compound, system, lab value, theory, E_vac − EF [eV]
orthorhombic molybdenum monoboride, "(001) surface, 7.7 Å thick", -, PBE, 4.31
C49 titanium disilicide, "(001) surface, 7.1 Å thick", TiSi2 (Fddd): work function 3.95 eV, LDA, 4.66